r2SCAN run on additional lithium atom in the amorphous Ti47N33O20 matrix, relaxed from the largest voids, mean over sites (remark: a learned potential made the glass) finished: Bader charge of Li at the saddle point of the lowest-barrier hop = 0.86 e, volume of the Bader basin of Li at the easiest hop's saddle = 2.9 Å3, on-site magnetic moment of lithium at the saddle point of the lowest-activation-energy hop = 0 μB, shortest interatomic distance to Li at the saddle point of the minimum-barrier jump = 1.83 Å
r2SCAN run on Ru2Al3 [I4/mmm], Li migration by the vacancy mechanism, on Al's site, paired with a vacancy of Al finished: Bader charge of Li in the lowest-energy configuration = 0.84 e, magnetic moment of Li in the lowest-energy state = 0 μB, defect relaxation volume in the ground state = -7.2 Å3, shortest Li–Ru interatomic distance in the most stable configuration = 2.57 Å, shortest Li–Al interatomic distance in the most stable configuration = 2.61 Å
r2SCAN run on monoclinic Ga2O3, silicon–lithium defect pair (Si_Ga–Li_Ga), charge -1, on the Ga site with 4 O at 1.84 to 1.87 Å and the Ga site with 6 O at 1.94 to 2.07 Å, atom: Li with 6 O at 2.00 to 2.25 Å, part of the defect finished: net Bader charge on Li in the ground state = 0.87 e
r2SCAN run on V2N [P-31m, trigonal], lithium at an interstitial site (Li_i) finished: Bader charge on Li = 0.74 e, magnetic moment on the Li atom = 0 μB, V_rel = 5.5 Å3, shortest Li-V interatomic distance = 2.17 Å, shortest Li-N interatomic distance = 2.17 Å
r²SCAN+rVV10 run on one Li adatom on freestanding intact graphene with the in-plane lattice expanded by 2% biaxially, where it lands finished: Bader charge of Li = 0.92 e, nearest-neighbour Li–C distance = 2.25 Å